Q: What does HSE06+D3(BJ)//r2SCAN+rVV10 give for a single Ir adatom on monolayer MoS2 (prior to any reaction with the substrate) (remark: the same calculation in r2SCAN+rVV10 missed its lab check)?
A: The binding energy against the free atom (positive if bound) is 3.08 eV.

Task: estimate the r2SCAN+rVV10 result for a single Cu adatom on bare TaC(100) (unreacted with the surface) (remark: this method missed its lab check).
Answer: binding energy against the free atom (positive if bound) 2.55 eV

Task: estimate the DFT (PBEsol) result for an isolated palladium atom adsorbed on the graphene basal plane (prior to any reaction with the substrate) (remark: the same calculation in r2SCAN+rVV10 missed its lab check).
Answer: binding energy against the free atom (positive if bound) 1.54 eV

Task: estimate the r2SCAN+rVV10 result for a single Ag atom adsorbed on monolayer 1T-HfS2 (prior to any reaction with the substrate) (remark: this method missed its lab check).
Answer: binding energy against the free atom (positive if bound) 1.48 eV

Task: estimate the rev-vdW-DF2 result for a single Pt adatom on monolayer WS2 (prior to any reaction with the substrate) (remark: the same calculation in r2SCAN+rVV10 missed its lab check; the program warned about an electronic state).
Answer: binding energy against the free atom (positive if bound) 2.79 eV

Q: What does RPBE give for an individual Pt atom on the (111) surface of Cu (prior to any reaction with the substrate) (remark: the same calculation in r2SCAN+rVV10 missed its lab check)?
A: The binding energy against the free atom (positive if bound) is 3.83 eV.

Q: What does DFT (PBEsol) give for an individual Ir atom on the (110) surface of Ta (prior to any reaction with the substrate) (remark: the same calculation in r2SCAN+rVV10 missed its lab check)?
A: The binding energy against the free atom (positive if bound) is 8.95 eV.

Task: estimate the RPBE result for a single Ir adatom on Ag(111) (unreacted with the surface) (remark: the same calculation in r2SCAN+rVV10 missed its lab check).
Answer: binding energy against the free atom (positive if bound) 2.59 eV

Q: What does RPBE give for one Sb atom adsorbed on bare β-Mo2N-type tetragonal W2N(001) (prior to any reaction with the substrate) (remark: the same calculation in r2SCAN+rVV10 missed its lab check; the surface is metastable, as it has a lower form)?
A: The binding energy against the free atom (positive if bound) is 4.19 eV.

Task: estimate the RPBE result for a single Pd adatom on a clean TiN(111) slab terminated by Ti (prior to any reaction with the substrate) (remark: the same calculation in r2SCAN+rVV10 missed its lab check; the program warned about an electronic state; the slab's magnetism may be an artefact).
Answer: binding energy against the free atom (positive if bound) 3.99 eV

Task: estimate the r2SCAN+rVV10 result for one adsorbed Ta atom on the bare (110) surface of GaAs (including reactions with the surface) (remark: this method missed its lab check; it reacts with the surface, and a lower structure may well be missing).
Answer: binding energy against the free atom (positive if bound) 5.32 eV

Task: estimate the DFT (PBEsol) result for a single Ag adatom on bare AlN(10-10) (unreacted with the surface) (remark: the same calculation in r2SCAN+rVV10 missed its lab check).
Answer: binding energy against the free atom (positive if bound) 1.58 eV

Q: What does r2SCAN+rVV10 give for one adsorbed Ti atom on the bare (110) surface of InP (including reactions with the surface) (remark: this method missed its lab check; it reacts with the surface, and a lower structure may well be missing)?
A: The binding energy against the free atom (positive if bound) is 4.32 eV.

Task: estimate the HSE06+D3(BJ)//r2SCAN+rVV10 result for a single Ag adatom on α-cristobalite SiO2(101) with 4.9 single silanols per nm² (prior to any reaction with the substrate) (remark: the same calculation in r2SCAN+rVV10 missed its lab check).
Answer: binding energy against the free atom (positive if bound) 0.30 eV

Task: estimate the RPBE result for one Ag atom on the otherwise adsorbate-free, distorted (100) surface of cubic TaN (prior to any reaction with the substrate) (remark: the same calculation in r2SCAN+rVV10 missed its lab check; a soft, vacancy-free slab, unlike the real crystal).
Answer: binding energy against the free atom (positive if bound) 1.32 eV

Q: What does HSE06+D3(BJ)//r2SCAN+rVV10 give for a single Ir adatom on bare α-Al2O3(0001) (unreacted with the surface) (remark: the same calculation in r2SCAN+rVV10 missed its lab check)?
A: The binding energy against the free atom (positive if bound) is 2.04 eV.